First-principles data

| crystal | symmetry | case | theory | result |
|---|---|---|---|---|
| ScHf2Zn9 | C2/m | (100) surface, 4.2 Å film | HSE06 | D(E) averaged from about 0.2 eV below to about 0.2 eV above EF 0.659 states/eV per atom |
| Ag4 Al7 Ca3 | P-1 | O_i^{0} defect, 28-atom cell, from the pure elements | r2SCAN | energy of formation -3.88 eV |